DFT results

reactant complex of the gas-phase oxidative addition Rh(acac) + SiH2Cl2 → Rh(SiH2Cl)(acac)Cl, triplet; acac: acetylacetonate by ωB97X-D3(BJ) => length of the Si–Cl bond that is cleaved in the reaction 2.09 angstrom, Mayer bond order of the reaction's scissile Si–Cl bond 1.02, distance between the Rh and Si atoms that become bonded in the reaction 2.29 angstrom, Mayer bond order for the rhodium–silicon bond established in the course of the reaction 0.73, distance between the Rh and Cl atoms that become bonded in the reaction 2.75 angstrom, Mayer bond order for the rhodium–chlorine bond established in the course of the reaction 0.24
a-InZnO (In:Zn = 1:3), Zn atom (bonded to 4 O; 3.28 Å from the defect) at an O vacancy (charge +2; the missing O was bonded to 2 In and 2 Zn; nearest metals In at 1.6 Å, Zn at 2.8 Å, In at 2.8 Å, Zn at 3.2 Å and Zn at 3.2 Å) by DFT (r2SCAN) (remark: such values missed their lab check; a learned potential made the glass; includes a lasting rearrangement of the glass) => ⁶⁷Zn NQCC (C_Q) -24.4 MHz, ηQ 0.62
low-density amorphous InGaZnO4 (5.53 g/cm³), Zn atom (bonded to 4 O; 3.51 Å from the defect) at an O vacancy (charge 0; the missing O was bonded to 2 In and 1 Zn; nearest metals In at 1.6 Å, In at 1.9 Å, Zn at 3.4 Å, Zn at 3.4 Å and Zn at 3.5 Å) by DFT (r2SCAN) (remark: such values missed their lab check; a learned potential made the glass) => ⁶⁷Zn NQCC (C_Q) -12.2 MHz, ηQ 0.20
4-layer stack of H-MoTe2 in AbA BcB CbC BaB stacking, registry given bottom first, anions in caps by rev-vdW-DF2 (remark: not checked against measurements) => avg. ESP at layer 2 atoms minus avg. ESP at layer 1 atoms (bottom-up numbering) -45.4 mV, avg. ESP at layer 3 atoms minus avg. ESP at layer 2 atoms (bottom-up numbering) -3.7 mV, avg. ESP at layer 4 atoms minus avg. ESP at layer 3 atoms (bottom-up numbering) -64.1 mV
gas-phase ion-pair dissociation e⁻ + SbI3 → SbI2⁺ + I⁻ + e⁻ by B2GP-PLYP-D3(BJ)//ωB97X-D3(BJ) (remark: not checked against measurements) => 0 K thermochemical threshold energy 6.89 eV
gaseous RuCpH⁺, doublet, cation of: (cyclopentadienyl)hydridoruthenium by ωB97X-D3(BJ) => zero point energy (ZPE) 2.520 eV
gas-phase reaction GaH2(hmds) → GaH2 + hmds, hmds: bis(trimethylsilyl)amido by a collision-limit estimate on ωB97M-V//PBE0-D3(BJ) (remark: not checked against measurements) => log10 of the upper-bound first-order rate constant (s⁻¹) in the high-pressure limit at 200 °C -25.1, log10 of the upper-bound first-order rate constant (s⁻¹) in the high-pressure limit at 300 °C -17.4, log10 of the upper-bound first-order rate constant (s⁻¹) in the high-pressure limit at 400 °C -12.0
amorphous Si3N4, surface groups: 4.3 NH2/nm² + 4.3 NH/nm², (dimethylamino)trimethylsilane adsorbed, supercell area of 1.16 nm² by r2SCAN+rVV10 (remark: not checked against measurements; one patch of a glass that a learned potential made; the slab has a lower form) => adsorption energy for molecular (undissociated) adsorption, negative if favorable -0.71 eV
bare Co(0001) slab, O atom (in CO; bonded to C) of the adsorbed product of the step Ru(dmbd)(CO)3 → Ru(dmbd)(CO)2* + CO* (dmbd = 2,3-dimethylbutadiene), at a coverage of 1.19/nm² by r2SCAN+rVV10 (remark: the product may have lower forms) => oxygen–carbon bond length 1.19 angstrom, height above the topmost non-hydrogen atom of the adsorbate-free surface 2.6 angstrom
InH(NH3) → In(NH3) + H (gas phase) by B2GP-PLYP-D3(BJ)//ωB97X-D3(BJ) (remark: not checked against measurements) => bond strength (BDE, 0 K) 2.47 eV
TiN (titanium nitride) in Fm-3m, cubic, Cl hopping between interstitial positions, at rest Cl takes a site of N and pushes that atom out, under 1 bar of Cl2, as if the solution stayed dilute and no compound formed by r2SCAN + harmonic transition-state theory (remark: not checked against measurements; the small cell strains the interstitial, raising its energy; the small cell strains the saddle, raising its energy) => base-10 logarithm of the permeability in atoms per meter per second at 100 °C -134.3, base-10 logarithm of the permeability in atoms per meter per second at 400 °C -66.7, base-10 logarithm of the permeability in atoms per meter per second at 800 °C -35.3
Br + Pt system (two neutral atoms in free space), lowest electronic state found, unrestricted calculation by scalar-relativistic r2SCAN => net number of unpaired electrons at 1.4 Å 1, net number of unpaired electrons at 1.5 Å 1, net number of unpaired electrons at 1.6 Å 1, net number of unpaired electrons at 1.8 Å 1, net number of unpaired electrons at 2 Å 1, net number of unpaired electrons at 2.2 Å 1